DFT results

Crystal, Space group, Functional, Result
Na2Co3O6, C2/m, r2SCAN, mean atomic volume 10.0 A^3/atom
Tl3NbSe4, #217, HSEsol, mean atomic volume 29.8 A^3/atom
Cs2UPoO6, #225, r2SCAN, magnetization M 0.00 Bohr magnetons per atom
Ni3ZnB2, #12, r2SCAN, compression modulus 216 GPa
K2CrI4, #139, r2SCAN, largest site-resolved magnetic moment 3.70 μB; μ_0M_s 0.00 T; energy of the lowest non-ferromagnetic order relative to the ferromagnetic state -2 meV per magnetic atom
KCr2O4, #11, PBE, largest site-resolved magnetic moment 2.07 μB; μ_0M_s 0.61 T; abs((N_↑ − N_↓)/(N_↑ + N_↓)) at EF 100 %; energy of the lowest non-ferromagnetic order relative to the ferromagnetic state 0.0 meV per magnetic atom
Ga2(BO3)F3, #155, r2SCAN0, calculated smallest direct gap 8.13 eV; theoretical density 5.06 g cm⁻³; decomposition energy ΔEd (compound minus competing phases) 16 meV per atom
Fe6Co9Cu, Pm-3m, r2SCAN, ΔHf -0.13 eV per atom